Simulation summary

Task: estimate the AMSET without the carriers' screening of phonons (r2SCAN's bands fitted to HSE06's, with spin-orbit coupling) result for Bi2CdO2Se2 (space group P42/nmc).
Answer: μ_n at 900 K from AMSET 13 cm²/(V s), AMSET-calculated power factor (PF) at 900 K, maximised over electron concentration 7.7 μW/(cm K²), thermoelectric power from AMSET for 10¹⁹ electrons/cm³ at 900 K -371 μV K⁻¹, zT_max (n-type, 900 K, assumed κ_lat) 0.49, electron drift mobility along the second-best axis at T = 900 K from AMSET 19 cm²/(V s) and electron POP scattering rate at 900 K (undoped crystal) 370.1 per ps

Q: What does r2SCAN+U give for double perovskite barium manganese tungstate?
A: The ρ_calc is 7.28 g cm⁻³ and the energy relative to the most stable decomposition products is -59 meV atom⁻¹.

Q: What does r2SCAN+U give for orthorhombic magnesium orthovanadate (space group Cmce)?
A: The ΔE_f is -2.8 eV atom⁻¹.

Q: What does DFT (r2SCAN) give for orthorhombic Ni3Si2Y (space group Imma)?
A: The ΔE_f is -0.7 eV atom⁻¹.

Q: What does DFT (r2SCAN) give for Mn5ZnGa4 (space group P4/mmm)?
A: The bulk modulus B is 92 GPa.

Q: What does DFT (r2SCAN) give for rhombohedral In2Te6Zn3 (space group R3)?
A: The ρ_calc is 5.57 g cm⁻³, the energy relative to the most stable decomposition products is 19 meV atom⁻¹ and the atomisation energy per atom is 2.59 eV atom⁻¹.

Q: What does DFT (r2SCAN) give for β-Sr2SiO4 (space group P21/c)?
A: The shear modulus is 50 GPa and the tensile modulus is 126 GPa.

Q: What does perturbation theory (r2SCAN) give for chalcopyrite As2BeGe?
A: The electronic dielectric constant supplied to AMSET is 11.2.